1. alpha-Ge, Si on a lattice site, expt. lattice, q = 0, Td: HSE06 hybrid DFT mean distance from Si to 4 Ge neighbours (for the defect's Si, 64-site cell, one k-point) 2.408 Å